SevenNet-0 (machine-learned potential) run on KNaSbNbO₆ in F4̄3m finished: modulus of rigidity (Hill average) = 100.1 GPa, Young's modulus (Voigt–Reuss–Hill average) = 248.9 GPa, highest Γ-point phonon frequency of the simulation cell = 821.3 1/cm, Voigt-Reuss-Hill Poisson ratio ν_VRH = 0.243, longitudinal wave velocity of the polycrystalline aggregate = 7.854 km/s, polycrystalline shear wave velocity = 4.578 km/s
PBEsol run on Ga₃BP₄ in P4̄3m finished: empirically predicted hardness H_V = 9.735 GPa, longitudinal wave velocity of the polycrystalline aggregate = 6.785 km/s, polycrystalline shear wave velocity = 4.001 km/s, Debye temperature (elastic) = 506.3 K
SevenNet-0 (machine-learned potential) run on Mg₆As₂BiSb in Fmm2 finished: bulk modulus = 39 GPa
PET-OMat-S (machine-learned potential) run on Sn₄PbGeTe₆ in C2/m finished: bulk modulus = 37 GPa
PBE run on TiS, (10-10) film, about 8 Å thick, with Te for the outermost S finished: workfunction = 3.99 eV
PBEsol run on WMoSi₄ in Cmme finished: E_f = -0.52 eV/atom
LDA run on molybdenum digermanide, (001)-oriented slab, around 12 Å in thickness finished: N(E) within ~0.2 eV of E_F = 0.672 states/eV per atom
r2SCAN run on NbVO₅ in Cc, substitutional nitrogen on the oxygen site (N_O) (site 5 of 5), 1 in every 20 substituted finished: total spin magnetic moment of the cell = 1 μB, maximum spin magnetic moment on a single atom = 0.586 μB
PBEsol run on SiSn in Cm finished: N(E) within ~0.4 eV of E_F = 0.144 states/eV per atom
r2SCAN+D4 run on CdHgSe₂(112̄0) surface in P3m1, 6.6 Å thick layer finished: E_vac − E_CBM = 4.32 eV
LDA run on CoNiSi₄(101) surface in P4/mmm, 6.2 Å thick layer (remark: doubtful) finished: N(E) within ~0.2 eV of E_F = 0.220 states/eV per atom
HSE06@PBE run on In₂Al₂BAs₅(010) surface in Cm, 7.9 Å thick layer finished: calculated minimum vertical band gap = 1.469 eV
PBEsol run on InGaAsSb in Pmm2, neutral As interstitial, 32-atom cell, from the pure elements finished: E_form = 1.91 eV
PBEsol run on Au₅Ag(110) surface in C2/m, 10.9 Å thick layer finished: N(E) within ~0.2 eV of E_F = 0.303 states/eV per atom
TPSS run on Al₂NP in R3̄m finished: N(E) within ~0.4 eV of E_F = 0.183 states/eV per atom
PBEsol run on CsKMnH₆(110) surface in F4̄3m, 6.0 Å thick layer finished: E_vac − E_CBM = 2.71 eV
PBE+D4 run on auric oxide(010) surface in Fdd2, 12.8 Å thick layer finished: E_vac − E_CBM = 6.24 eV
PBE run on CuPt-ordered Ga2PAs in R3m, (11-20) surface, 7.8 Å film finished: ionisation energy = 5.18 eV
MACE-MPA-0 (machine-learned potential) run on MgCd₂ZnS₃O in Pm finished: E_f = -1.00 eV/atom
LDA run on InAlAsSb in P3m1, substitutional germanium on the antimony site (Ge_Sb), 1 in every 9 substituted finished: N(E) within ~0.4 eV of E_F = 0.105 states/eV per atom
MACE-MPA-0 (machine-learned potential) run on AlInN₂(112̄0) surface in R3̄m, 6.1 Å thick layer finished: E_surf = 1.27 J/m²
PBE run on Si₂CGe in R3m finished: N(E) within ~0.4 eV of E_F = 0.110 states/eV per atom
PBE run on Nb₂SC MAX phase, neutral niobium vacancy (V_Nb), 32-atom cell, μ_i = μ_i(pure element) (remark: doubtful: it includes the strain energy of another functional's geometry) finished: E_form = 1.19 eV
PBEsol run on TaNb₃N₄(100) surface in Imm2, 7.4 Å thick layer finished: calculated E_g = 0.00 eV
vdW-DF-C09 run on VWN2 in Imm2, (100) surface, 8.4 Å film (remark: doubtful: it includes the strain energy of another functional's geometry) finished: E_surf = 3.31 J/m²
PBE run on Au3CuSn4 in C2/m finished: cell length a = 13.31 Å, b-axis lattice constant = 4.388 Å, lattice parameter c = 7.542 Å, mass per unit volume = 10.32 g cm⁻³, avg. NN distance r_NN = 2.764 Å, conventional unit cell angle β = 124.4 °
PBE+D3(BJ) run on MoTe₄Br in P1̄, substitutional antimony on the tellurium site (Sb_Te) (site 1 of 4), 1 in every 16 substituted finished: ΔE_sub = 0.73 eV
PBE run on cobalt, (111)-oriented slab, thickness of about 14 Å, with substitution of the outermost Co by Pt finished: avg. NN distance r_NN = 2.472 Å, thickness d from the bottommost to the topmost atom = 12.62 Å, minimum distance d_min from a substitution site to any atom in the rest of the slab = 2.687 Å
WC run on MgGeTi₂O₆ in R3 finished: electron effective mass = 2.38 m₀
LDA run on MgBeO₂(112̄0) surface in P3m1, 7.5 Å thick layer finished: calculated E_g = 3.39 eV
PBEsol run on Mg₂SnSiO₆ in R3, substitutional iron on the silicon site (Fe_Si), 1 in every 4 substituted finished: cell length a = 5.059 Å, lattice parameter c = 13.66 Å, ⟨d⟩ from the doped site to its 6 NNs = 1.896 Å, atomic volume change ΔΩ/Ω_0 = 0.886 %
PBE run on SnGe(110) surface in F4̄3m, 11.0-Å-thick slab passivated with hydrogen finished: nucleus-to-nucleus film thickness excluding hydrogen atoms = 8.675 Å, minimum interatomic distance excluding H atoms = 2.658 Å